Relaxed structures from a DFT study of an ordered monolayer of the alcohol C4H10O (R-OH → RO* + H*, R = butyl, H* on a surface anion) on bare GaN(10-10)

They can include metastable forms, forms that only their symmetry keeps from distorting, and reference structures, such as a clean host or a free molecule. Many lattices were held, and may come from another functional. Learned potentials proposed many of the starting structures, and made any amorphous part.

A slab (8 C, 24 Ga, 20 H, 24 N and 2 O atoms), relaxed in rev-vdW-DF2 with the first 24 atoms held:
78
Lattice="8.3763 4.5474 0 -2.4687 4.5474 0 0 0 36" pbc="T T F"
N 0.464 2.475 1
N 3.256 3.991 1
N 6.048 5.507 1
Ga 1.319 0.9 1.248
Ga 4.111 2.416 1.248
Ga 6.903 3.932 1.248
Ga -1.228 2.262 1.797
Ga 1.564 3.777 1.797
Ga 4.356 5.293 1.797
N -2.155 3.97 1.881
N 0.637 5.486 1.881
N 3.429 7.002 1.881
N -0.935 1.723 3.729
N 1.857 3.239 3.729
N 4.649 4.754 3.729
Ga -0.011 0.02 3.779
Ga 2.781 1.536 3.779
Ga 5.573 3.052 3.779
Ga 0.163 3.03 4.622
Ga 2.955 4.546 4.622
N -0.769 4.747 4.649
Ga 5.747 6.062 4.622
N 2.023 6.263 4.649
N 4.815 7.778 4.649
Ga 1.396 0.765 6.513
Ga 4.184 2.279 6.513
N 0.473 2.486 6.498
Ga 6.978 3.791 6.518
N 3.239 3.986 6.492
N 6.046 5.51 6.489
Ga -1.228 2.283 7.401
N -2.158 3.999 7.432
Ga 4.333 5.304 7.395
N 3.407 7.02 7.432
Ga 1.557 3.793 7.455
N 0.624 5.512 7.451
N 4.638 4.725 9.249
Ga 2.786 1.534 9.292
N -0.924 1.706 9.268
N 1.856 3.24 9.328
Ga 3.151 7.597 9.322
Ga 5.871 9.067 9.315
Ga 5.67 6.157 9.955
Ga 0.156 3.009 10.245
N -0.758 4.728 10.179
N 2.032 6.243 10.186
N 4.818 7.768 10.201
Ga 2.979 4.544 10.268
H -0.963 5.1 11.123
H 1.878 6.646 11.127
O 0.45 2.309 11.933
O 3.741 4.089 11.879
H 7.169 5.554 12.007
H 6.306 7.905 12.378
C -0.648 1.745 12.644
H 1.191 4.802 12.79
H 2.61 2.809 13.076
C 3.081 3.81 13.114
C 6.736 7.308 13.204
H 5.112 5.882 13.285
H -0.228 1.142 13.472
C 2.021 4.824 13.525
H 2.452 5.843 13.509
H 6.514 3.57 13.624
H -1.105 3.46 13.87
H 3.872 3.781 13.89
C 5.592 6.619 13.957
C 4.539 7.602 14.465
H -0.434 5.559 14.678
H 6.007 6.042 14.804
H 1.044 3.477 14.896
C 1.462 4.5 14.914
H 3.76 7.089 15.052
H 4.991 8.37 15.116
C 0.399 5.485 15.397
H 3.287 1.949 15.516
H 2.295 4.476 15.641
H -0.021 5.179 16.369

A slab (8 C, 24 Ga, 20 H, 24 N and 2 O atoms), relaxed in rev-vdW-DF2 with the first 24 atoms held:
78
Lattice="-8.053 1.5158 0 -0.3234 -6.0632 0 0 0 36" pbc="T T F"
N -2.652 -5.104 1
N -7.912 -2.072 1
N -5.12 -0.557 1
Ga -7.057 -3.647 1.248
Ga -4.265 -2.131 1.248
Ga -1.473 -0.616 1.248
Ga -1.551 -3.802 1.797
Ga -6.812 -0.77 1.797
Ga -4.02 0.746 1.797
N -5.271 -3.609 1.881
N -2.479 -2.093 1.881
N -7.74 0.939 1.881
N -1.259 -4.341 3.729
N -6.519 -1.309 3.729
N -3.727 0.207 3.729
Ga -0.334 -6.043 3.779
Ga -5.595 -3.012 3.779
Ga -2.803 -1.496 3.779
Ga -2.953 -4.549 4.622
N -6.677 -4.348 4.649
N -3.885 -2.832 4.649
Ga -8.214 -1.517 4.622
N -1.093 -1.316 4.649
Ga -5.422 -0.001 4.622
N -2.657 -5.095 6.49
Ga -6.983 -3.785 6.512
Ga -4.189 -2.273 6.52
N -7.905 -2.065 6.498
Ga -1.4 -0.748 6.509
N -5.13 -0.559 6.496
Ga -1.557 -3.772 7.396
N -5.296 -3.585 7.436
N -2.481 -2.058 7.434
Ga -4.043 0.76 7.408
N -7.751 0.954 7.441
Ga -6.811 -0.763 7.457
Ga -8.373 -4.542 9.276
N -1.25 -4.357 9.258
Ga -5.555 -3.009 9.323
Ga -2.833 -1.531 9.318
N -6.513 -1.306 9.334
N -3.735 0.184 9.269
Ga -3.029 -4.44 9.963
N -6.671 -4.364 10.168
N -3.88 -2.837 10.182
Ga -8.212 -1.542 10.227
N -1.085 -1.332 10.185
Ga -5.399 -0.012 10.301
H -6.852 -4.018 11.126
H -1.249 -1.041 11.16
O -8.033 -2.23 11.934
H -1.811 -4.791 12.046
O -4.884 -0.113 12.05
H -4.921 -2.196 12.298
C -1.154 -4.083 12.645
H -1.79 -3.193 12.839
C -5.037 -1.264 12.885
H -0.261 -0.73 13.2
H -7.125 -4.352 13.254
H -6.053 -1.277 13.326
H -2.983 -1.219 13.52
C -8.059 -4.549 13.807
C -0.81 -4.774 13.96
C -3.988 -1.25 13.987
H -4.017 -3.393 14.278
H -1.754 -4.98 14.499
H -0.238 -4.058 14.579
H -4.087 -0.32 14.58
C -4.101 -2.477 14.894
H -6.835 -0.054 15.035
C -7.393 0.887 15.158
H -5.114 -2.507 15.34
H -2.033 -2.48 15.583
H -0.251 -0.844 15.741
H -7.092 -4.493 15.756
C -3.051 -2.495 16.004
H -3.138 -3.394 16.634
H -3.153 -1.614 16.659

A slab (8 C, 24 Ga, 20 H, 24 N and 2 O atoms), relaxed in rev-vdW-DF2 with the first 24 atoms held:
78
Lattice="8.3763 4.5474 0 -2.4687 4.5474 0 0 0 36" pbc="T T F"
N 0.464 2.475 1
N 3.256 3.991 1
N 6.048 5.507 1
Ga 1.319 0.9 1.248
Ga 4.111 2.416 1.248
Ga 6.903 3.932 1.248
Ga -1.228 2.262 1.797
Ga 1.564 3.777 1.797
Ga 4.356 5.293 1.797
N -2.155 3.97 1.881
N 0.637 5.486 1.881
N 3.429 7.002 1.881
N -0.935 1.723 3.729
N 1.857 3.239 3.729
N 4.649 4.754 3.729
Ga -0.011 0.02 3.779
Ga 2.781 1.536 3.779
Ga 5.573 3.052 3.779
Ga 0.163 3.03 4.622
Ga 2.955 4.546 4.622
N -0.769 4.747 4.649
Ga 5.747 6.062 4.622
N 2.023 6.263 4.649
N 4.815 7.778 4.649
Ga 1.385 0.752 6.514
Ga 4.191 2.286 6.508
N 0.439 2.458 6.471
Ga 6.985 3.798 6.527
N 3.283 4.01 6.475
N 6.042 5.514 6.531
Ga 1.554 3.791 7.32
N 0.639 5.504 7.392
Ga -1.227 2.278 7.471
Ga 4.343 5.308 7.464
N 3.414 7.031 7.469
N 6.202 8.538 7.463
N 1.881 3.2 9.101
Ga 5.587 3.063 9.307
Ga 0.266 6.026 9.262
N -0.892 1.728 9.362
Ga -2.395 4.573 9.361
N 4.617 4.751 9.381
Ga 0.24 3.163 10.126
Ga 2.832 4.493 10.147
N -0.733 4.75 10.225
N 2.018 6.259 10.161
N 4.829 7.766 10.216
Ga 5.783 6.07 10.282
H 1.791 6.52 11.131
H 4.64 8.167 11.153
O 1.878 3.603 11.618
O 6.234 5.41 11.951
H 1.036 5.203 12.679
H 4.262 5.485 12.702
C 1.525 4.225 12.863
H 1.253 1.385 12.983
H 4.94 3.164 13.031
C 5.313 5.302 13.027
H -0.379 3.244 13.106
H 2.448 4.403 13.445
C 0.583 3.33 13.651
H 6.495 3.661 13.724
C 5.421 3.923 13.682
H 5.534 6.086 13.785
C 1.142 1.936 13.934
H 2.158 2.035 14.363
H 7.606 5.617 14.486
H 0.353 3.844 14.605
C 0.249 1.151 14.894
C 4.829 3.848 15.091
H 3.758 4.113 15.068
H -1.844 4.677 15.063
H 2.046 6.235 15.122
H 5.316 4.614 15.723
C 2.533 7.018 15.728
H 3.6 6.753 15.813
H 0.182 1.653 15.875
H 2.096 6.98 16.738

A slab (4 C, 16 Ga, 10 H, 16 N and 1 O atoms), relaxed in rev-vdW-DF2 with the first 16 atoms held:
47
Lattice="5.5842 3.0316 0 -2.4687 4.5474 0 0 0 36" pbc="T T F"
N 0.464 2.475 1
N 3.256 3.991 1
Ga 1.319 0.9 1.248
Ga 4.111 2.416 1.248
Ga -1.228 2.262 1.797
Ga 1.564 3.777 1.797
N -2.155 3.97 1.881
N 0.637 5.486 1.881
N -0.935 1.723 3.729
N 1.857 3.239 3.729
Ga -0.011 0.02 3.779
Ga 2.781 1.536 3.779
Ga 0.163 3.03 4.622
Ga 2.955 4.546 4.622
N -0.769 4.747 4.649
N 2.023 6.263 4.649
Ga 1.395 0.762 6.514
Ga 4.187 2.275 6.522
N 0.464 2.477 6.489
N 3.253 3.994 6.498
Ga -1.23 2.285 7.408
Ga 1.546 3.79 7.411
N -2.16 4 7.437
N 0.616 5.506 7.442
N -0.913 1.718 9.28
N 1.852 3.214 9.288
Ga 0.361 6.079 9.33
Ga 3.085 7.561 9.322
Ga 2.895 4.659 9.97
Ga 0.166 3.033 10.249
N -0.764 4.736 10.191
N 2.03 6.259 10.204
H -0.963 5.1 11.14
O 0.539 2.39 11.929
H 4.293 3.47 12.062
H -1.089 3.433 12.773
H 2.937 4.389 12.796
C 3.831 3.767 13.022
H 2.677 1.922 13.135
C -0.229 2.791 13.067
C 3.392 2.494 13.745
H 0.411 3.401 13.736
C -0.754 1.574 13.821
H 1.795 6.397 13.953
H 0.109 0.943 14.106
H 2.91 2.728 14.709
H 4.363 4.949 14.763

A slab (4 C, 16 Ga, 10 H, 16 N and 1 O atoms), relaxed in rev-vdW-DF2 with the first 16 atoms held:
47
Lattice="0.3234 6.0632 0 -5.2608 3.0316 0 0 0 36" pbc="T T F"
N -4.797 5.507 1
N -2.005 7.022 1
Ga -3.942 3.932 1.248
Ga -1.15 5.448 1.248
Ga -1.228 2.262 1.797
Ga -3.697 6.809 1.797
N -2.155 3.97 1.881
N -4.624 8.518 1.881
N -0.935 1.723 3.729
N -3.404 6.27 3.729
Ga -0.011 0.02 3.779
Ga -2.48 4.567 3.779
N -3.561 3.231 4.649
N -0.769 4.747 4.649
Ga -5.098 6.062 4.622
Ga -2.306 7.578 4.622
Ga -3.862 3.782 6.52
Ga -1.079 5.319 6.509
N -4.793 5.502 6.493
N -2.013 7.035 6.502
Ga -1.226 2.288 7.412
N -2.157 4.003 7.43
Ga -3.72 6.823 7.419
N -4.65 8.537 7.435
N -0.913 1.719 9.29
Ga -5.234 3.049 9.318
Ga -2.492 4.534 9.309
N -3.405 6.25 9.306
Ga -2.693 1.649 9.961
N -3.564 3.242 10.174
N -0.762 4.733 10.165
Ga -5.087 6.046 10.277
H -0.902 4.984 11.155
O -5.089 5.807 12.084
H -3.381 4.593 12.247
H -1.881 6.719 12.544
H -3.342 7.755 12.562
C -4.137 5.101 12.877
C -2.662 7.167 13.205
H -4.665 4.297 13.431
H -1.712 2.809 13.686
C -3.458 6.041 13.868
C -2.307 2.041 14.203
H -2.789 5.444 14.517
H -4.229 6.488 14.524
H -3.061 2.54 14.834
H -1.63 1.482 14.871

A slab (4 C, 16 Ga, 10 H, 16 N and 1 O atoms), relaxed in rev-vdW-DF2 with the first 16 atoms held:
47
Lattice="5.5842 3.0316 0 -2.4687 4.5474 0 0 0 36" pbc="T T F"
N 0.464 2.475 1
N 3.256 3.991 1
Ga 1.319 0.9 1.248
Ga 4.111 2.416 1.248
Ga -1.228 2.262 1.797
Ga 1.564 3.777 1.797
N -2.155 3.97 1.881
N 0.637 5.486 1.881
N -0.935 1.723 3.729
N 1.857 3.239 3.729
Ga -0.011 0.02 3.779
Ga 2.781 1.536 3.779
Ga 0.163 3.03 4.622
Ga 2.955 4.546 4.622
N -0.769 4.747 4.649
N 2.023 6.263 4.649
Ga 1.394 0.761 6.512
Ga 4.187 2.275 6.522
N 0.464 2.477 6.489
N 3.253 3.995 6.499
Ga -1.229 2.286 7.408
Ga 1.543 3.792 7.411
N -2.161 4 7.438
N 0.614 5.507 7.439
Ga 2.819 1.531 9.325
N -0.915 1.713 9.283
N 1.845 3.217 9.29
Ga 3.087 7.56 9.325
Ga 2.888 4.666 9.95
N -0.762 4.732 10.189
N 2.023 6.262 10.195
Ga 0.15 3.016 10.259
H -0.973 5.088 11.138
O 0.428 2.356 11.95
H 3.042 2.222 12.207
H 1.384 4.184 12.423
C 1.208 3.165 12.842
C 2.555 2.52 13.155
H 2.865 7.021 13.23
H 3.674 4.366 13.323
H 2.385 1.587 13.727
H 0.628 3.32 13.775
C 3.511 3.444 13.913
C 4.863 2.782 14.179
H -0.028 0.437 14.69
H 2.281 6.429 14.806
H 3.052 3.764 14.867

A slab (8 C, 40 Ga, 20 H, 40 N and 2 O atoms), relaxed in rev-vdW-DF2 with the first 40 atoms held:
110
Lattice="-2.1454 10.6106 0 -8.053 1.5158 0 0 0 36" pbc="T T F"
N -2.328 0.959 1
N -7.589 3.991 1
N -4.797 5.507 1
N -2.005 7.022 1
N -7.266 10.054 1
Ga -6.734 2.416 1.248
Ga -3.942 3.932 1.248
Ga -1.15 5.448 1.248
Ga -6.411 8.479 1.248
Ga -3.619 9.995 1.248
Ga -1.228 2.262 1.797
Ga -6.489 5.293 1.797
Ga -3.697 6.809 1.797
Ga -8.957 9.841 1.797
Ga -6.165 11.357 1.797
N -4.948 2.455 1.881
N -2.155 3.97 1.881
N -7.416 7.002 1.881
N -4.624 8.518 1.881
N -9.885 11.549 1.881
N -0.935 1.723 3.729
N -6.196 4.754 3.729
N -3.404 6.27 3.729
N -8.665 9.302 3.729
N -5.873 10.818 3.729
Ga -0.011 0.02 3.779
Ga -5.272 3.052 3.779
Ga -2.48 4.567 3.779
Ga -7.74 7.599 3.779
Ga -4.948 9.115 3.779
Ga -2.63 1.514 4.622
N -6.354 1.715 4.649
N -3.561 3.231 4.649
Ga -7.89 4.546 4.622
Ga -5.098 6.062 4.622
N -8.822 6.263 4.649
Ga -2.306 7.578 4.622
N -6.03 7.778 4.649
N -3.238 9.294 4.649
Ga -7.567 10.609 4.622
N -2.325 0.957 6.489
Ga -6.662 2.278 6.525
Ga -3.863 3.792 6.515
N -7.599 3.996 6.509
N -4.799 5.504 6.484
Ga -9.123 6.816 6.525
N -2.004 7.021 6.499
Ga -6.339 8.346 6.512
Ga -3.538 9.849 6.526
N -7.269 10.062 6.49
Ga -4.022 0.775 7.397
Ga -1.252 2.261 7.436
N -4.954 2.489 7.435
N -2.171 3.985 7.442
Ga -6.49 5.317 7.409
Ga -3.72 6.822 7.4
N -7.418 7.035 7.446
N -4.651 8.533 7.434
Ga -8.971 9.875 7.393
N -9.902 11.582 7.446
N -5.856 10.802 9.246
N -0.971 1.693 9.344
Ga -5.295 3.021 9.321
Ga -2.433 4.559 9.325
N -6.179 4.758 9.289
N -3.407 6.243 9.259
Ga -7.746 7.547 9.334
Ga -4.897 9.117 9.318
N -8.628 9.277 9.311
Ga -2.147 10.605 9.4
Ga -2.376 7.686 9.949
Ga -7.96 4.659 9.967
Ga -7.612 10.769 9.971
N -6.354 1.734 10.209
N -3.56 3.234 10.175
Ga -5.079 6.053 10.249
N -8.818 6.264 10.214
N -6.012 7.766 10.204
N -3.236 9.274 10.191
Ga -2.688 1.491 10.285
H -3.764 3.595 11.124
H -6.161 8.081 11.174
O -4.678 5.365 11.908
H -2.191 6.426 11.907
O -2.989 0.786 11.959
H -0.443 0.389 12.456
H -1.19 2.823 12.486
H -4.003 8.075 12.504
H -9.539 10.35 12.568
H -6.726 3.732 12.667
C -2.286 6.829 12.944
H -8.292 9.118 12.943
C -2.844 1.588 13.127
H -3.558 2.442 13.119
C -4.738 6.11 13.123
C -3.73 7.26 13.205
C -9.316 9.457 13.178
C -1.422 2.113 13.312
H -5.762 6.506 13.296
C -0.365 1.011 13.365
H -6.252 2.26 13.518
C -6.998 3.07 13.508
H -2.038 5.946 13.563
H -4.537 5.39 13.94
H -3.116 0.951 13.991
H -0.599 0.337 14.211
H -1.386 2.724 14.236
H -3.802 7.699 14.218
H -9.321 9.781 14.232
H -6.885 3.656 14.437

A slab (8 C, 40 Ga, 20 H, 40 N and 2 O atoms), relaxed in rev-vdW-DF2 with the first 40 atoms held:
110
Lattice="-13.6372 -1.5158 0 -0.3234 -6.0632 0 0 0 36" pbc="T T F"
N -5.444 -6.62 1
N -13.497 -5.104 1
N -2.652 -5.104 1
N -10.705 -3.588 1
N -7.912 -2.072 1
Ga -12.642 -6.679 1.248
Ga -9.85 -5.163 1.248
Ga -7.057 -3.647 1.248
Ga -4.265 -2.131 1.248
Ga -1.473 -0.616 1.248
Ga -4.343 -5.317 1.797
Ga -12.396 -3.802 1.797
Ga -1.551 -3.802 1.797
Ga -9.604 -2.286 1.797
Ga -6.812 -0.77 1.797
N -10.855 -6.64 1.881
N -8.063 -5.125 1.881
N -5.271 -3.609 1.881
N -13.324 -2.093 1.881
N -2.479 -2.093 1.881
N -4.051 -5.856 3.729
N -12.104 -4.341 3.729
N -1.259 -4.341 3.729
N -9.312 -2.825 3.729
N -6.519 -1.309 3.729
Ga -11.179 -6.043 3.779
Ga -0.334 -6.043 3.779
Ga -8.387 -4.527 3.779
Ga -5.595 -3.012 3.779
Ga -2.803 -1.496 3.779
N -12.261 -7.38 4.649
Ga -5.745 -6.065 4.622
N -9.469 -5.864 4.649
Ga -2.953 -4.549 4.622
N -6.677 -4.348 4.649
Ga -11.006 -3.033 4.622
Ga -0.161 -3.033 4.622
N -3.885 -2.832 4.649
Ga -8.214 -1.517 4.622
N -1.093 -1.316 4.649
Ga -12.562 -6.817 6.512
N -5.443 -6.62 6.501
Ga -9.773 -5.307 6.525
N -13.487 -5.096 6.49
N -2.649 -5.095 6.492
Ga -6.983 -3.789 6.529
N -10.714 -3.592 6.492
Ga -4.188 -2.275 6.524
N -7.923 -2.075 6.497
Ga -1.395 -0.749 6.507
Ga -7.16 -6.812 7.392
N -10.881 -6.621 7.439
Ga -4.357 -5.283 7.382
N -8.077 -5.101 7.437
Ga -12.394 -3.792 7.449
Ga -1.544 -3.767 7.388
N -5.282 -3.577 7.447
Ga -9.633 -2.281 7.42
N -13.338 -2.076 7.434
N -2.479 -2.054 7.441
N -1.244 -4.347 9.246
Ga -13.957 -7.57 9.269
Ga -11.14 -6.026 9.326
N -4.027 -5.883 9.303
N -12.1 -4.327 9.312
N -9.322 -2.854 9.283
Ga -2.817 -1.548 9.324
N -6.51 -1.34 9.303
Ga -8.373 -4.553 9.376
Ga -5.578 -3.045 9.395
Ga -3.008 -4.401 9.948
Ga -5.826 -5.93 9.958
Ga -8.308 -1.406 9.98
N -12.267 -7.382 10.15
N -9.474 -5.864 10.196
Ga -13.778 -4.577 10.245
N -6.679 -4.346 10.215
N -3.879 -2.816 10.229
N -1.072 -1.334 10.197
Ga -10.997 -3.025 10.288
H -12.447 -7.054 11.116
H -1.228 -1.02 11.166
O -13.616 -5.42 11.873
H -8.141 -2.635 11.91
H -2.286 -5.075 12.006
O -10.856 -3.108 12.109
H -9.491 -4.68 12.327
H -2.407 -2.676 12.628
H -7.544 -6.373 12.704
H -4.565 -4.135 12.703
C -9.782 -3.728 12.807
C -8.556 -2.821 12.936
H -9.927 -7.008 13.14
H -4.409 -5.873 13.094
C -2.512 -4.783 13.064
C -0.389 -3.355 13.119
H -13.652 -3.833 13.245
C -4.015 -4.866 13.319
C -1.91 -3.398 13.306
H -7.743 -3.387 13.433
C -8.794 -1.496 13.649
C -7.855 -6.7 13.714
H -1.969 -5.54 13.662
H -10.147 -3.967 13.828
H -13.543 -5.478 13.909
H -6.69 -1.194 14.162
H -8.011 -5.786 14.308
H -2.147 -3.073 14.337
H -4.243 -4.654 14.376
H -9.156 -1.709 14.672

A slab (8 C, 40 Ga, 20 H, 40 N and 2 O atoms), relaxed in rev-vdW-DF2 with the first 40 atoms held:
110
Lattice="-13.6372 -1.5158 0 -0.3234 -6.0632 0 0 0 36" pbc="T T F"
N -5.444 -6.62 1
N -13.497 -5.104 1
N -2.652 -5.104 1
N -10.705 -3.588 1
N -7.912 -2.072 1
Ga -12.642 -6.679 1.248
Ga -9.85 -5.163 1.248
Ga -7.057 -3.647 1.248
Ga -4.265 -2.131 1.248
Ga -1.473 -0.616 1.248
Ga -4.343 -5.317 1.797
Ga -12.396 -3.802 1.797
Ga -1.551 -3.802 1.797
Ga -9.604 -2.286 1.797
Ga -6.812 -0.77 1.797
N -10.855 -6.64 1.881
N -8.063 -5.125 1.881
N -5.271 -3.609 1.881
N -13.324 -2.093 1.881
N -2.479 -2.093 1.881
N -4.051 -5.856 3.729
N -12.104 -4.341 3.729
N -1.259 -4.341 3.729
N -9.312 -2.825 3.729
N -6.519 -1.309 3.729
Ga -11.179 -6.043 3.779
Ga -0.334 -6.043 3.779
Ga -8.387 -4.527 3.779
Ga -5.595 -3.012 3.779
Ga -2.803 -1.496 3.779
N -12.261 -7.38 4.649
Ga -5.745 -6.065 4.622
N -9.469 -5.864 4.649
Ga -2.953 -4.549 4.622
N -6.677 -4.348 4.649
Ga -11.006 -3.033 4.622
Ga -0.161 -3.033 4.622
N -3.885 -2.832 4.649
Ga -8.214 -1.517 4.622
N -1.093 -1.316 4.649
Ga -12.557 -6.828 6.521
N -5.452 -6.62 6.5
Ga -9.778 -5.292 6.511
N -13.493 -5.109 6.492
N -2.65 -5.092 6.503
Ga -6.981 -3.795 6.524
N -10.707 -3.573 6.499
Ga -4.191 -2.273 6.52
N -7.912 -2.078 6.491
Ga -1.401 -0.749 6.509
N -10.857 -6.606 7.436
Ga -4.366 -5.288 7.386
N -8.091 -5.108 7.435
Ga -12.414 -3.786 7.407
Ga -1.545 -3.77 7.414
N -5.283 -3.579 7.433
Ga -9.6 -2.255 7.419
N -13.351 -2.073 7.429
N -2.483 -2.061 7.439
Ga -6.839 -0.763 7.423
Ga -13.932 -7.569 9.31
Ga -11.193 -6.076 9.323
N -4.041 -5.883 9.303
Ga -8.349 -4.532 9.318
N -12.105 -4.359 9.276
N -1.235 -4.345 9.31
N -9.284 -2.827 9.304
Ga -2.821 -1.542 9.32
N -6.53 -1.331 9.294
Ga -5.588 -3.033 9.365
Ga -3.026 -4.402 9.939
Ga -11.073 -2.905 9.945
Ga -5.836 -5.947 9.986
N -12.264 -7.382 10.161
N -9.466 -5.876 10.177
N -6.685 -4.339 10.174
N -3.89 -2.82 10.211
N -1.091 -1.331 10.162
Ga -13.765 -4.56 10.268
Ga -8.198 -1.528 10.299
H -9.607 -5.616 11.166
H -1.215 -1.069 11.151
H -4.879 -1.228 11.943
O -13.316 -4.727 12.024
O -8.084 -1.685 12.117
H -6.571 -3.136 12.216
H -6.417 -5.967 12.266
H -13.812 -7.433 12.359
C -5.365 -0.601 12.728
H -11.566 -6.483 12.763
H -4.127 -5.123 12.773
H -1.535 -3.872 12.765
C -7.137 -2.444 12.867
C -0.448 -3.875 13.018
H -11.645 -2.95 12.95
C -13.621 -6.827 13.263
C -4.619 -5.845 13.45
C -12.132 -6.934 13.594
H -7.694 -3.071 13.594
C -6.168 -1.541 13.633
C -11.35 -2.313 13.804
H -10.256 -2.371 13.917
H -3.515 -0.433 13.877
H -0.347 -3.292 13.957
H -0.594 -5.742 14.081
H -5.473 -2.189 14.201
H -5.061 -5.261 14.273
H -6.727 -0.936 14.37
H -11.909 -6.329 14.493
H -11.816 -2.761 14.699
